DFT results

hybrid DFT (HSE06) run on 4H-SiC [P63mc], Be on Si's site next to F on C's site, 4H polytype, charge 0, spin 1/2, on the hexagonal site of Si and the quasi-cubic site of C, about C1 symmetry, nucleus: Si with 4 C at 1.84 to 1.91 Å, 3.12 Å from the atom with the most spin (remark: this charge is never the stable one; the isotropic part lacks core polarization) finished: ²⁹Si HFC A_xx (principal value of smallest magnitude) = -73.6 MHz, ²⁹Si A-tensor principal component of second-largest magnitude = -73.8 MHz, silicon-29 hyperfine interaction along the principal axis of strongest coupling = -77.7 MHz
hybrid DFT (HSE06) run on silicon-I, substitutional In complexed with substitutional Te, charge 0, spin 1/2, about C3v symmetry, nucleus: Si with 4 Si at 2.35 to 2.36 Å, 5.77 Å from the atom with the most spin, mean of 6 alike (remark: the cell is far too small for this state; the isotropic part lacks core polarization) finished: ²⁹Si HFC A_xx (principal value of smallest magnitude) = -21.5 MHz, ²⁹Si A-tensor principal component of second-largest magnitude = -21.6 MHz, silicon-29 hyperfine interaction along the principal axis of strongest coupling = -22.6 MHz
hybrid DFT (HSE06) run on β-silicon nitride, Hf dopant on a Si site complexed with a Mg dopant on a Si site, charge -1, spin 1/2, about Cs symmetry, nucleus: Si with 4 N at 1.73 to 1.75 Å, 3.23 Å from the atom with the most spin, mean of 2 alike (remark: the isotropic part lacks core polarization) finished: ²⁹Si HFC A_xx (principal value of smallest magnitude) = 1.98 MHz, ²⁹Si A-tensor principal component of second-largest magnitude = 3.53 MHz, silicon-29 hyperfine interaction along the principal axis of strongest coupling = 3.66 MHz